According to DFT-LDA, substitutional bromine on the tellurium site (Br_Te) (site 1 of 4) in BiSbSeTe2 in Cm (site fraction 1/12) has a substitutional energy of -0.50 eV.
At the DFT (PBEsol) level, Cd3F2Cl4 in I4/mmm shows a harmonic mean of the directional hole effective masses of 0.805 m_e and a max. Γ phonon freq. (computed cell) of 486.6 cm⁻¹.
According to HSE06@PBE, HfZrO4 in Pmmn has a calculated minimum direct band gap of 6.255 eV.
According to HSE06@PBE, InGaAl2N4 in P222_1 has a calculated largest E_g near the Fermi energy of 2.989 eV and a calculated E_gap (HOMO-LUMO) of 2.989 eV.
According to DFT (PBE), the (110) surface of LaOF in F-43m (10.2 Å film) has a mean nearest-neighbour distance of 2.405 angstrom, a distance between the top and bottom atomic planes of the slab of 8.608 angstrom and a minimum interatomic distance of 2.287 angstrom.
At the PET-MAD-S 1.6 (machine-learned potential) level, BeZn2S3 in P3m1 shows a frequency of the lowest Γ-point optical mode (negative values denote imaginary frequencies) of 70.87 cm⁻¹.
According to DFT (PBEsol), Re2CrMoO12 in I4/mmm has an E_f of -1.71 eV/atom.
According to DFT (PBEsol), InGaAlP3 in P3m1 has a frequency of the lowest Γ-point optical mode (negative values denote imaginary frequencies) of 57.77 cm⁻¹.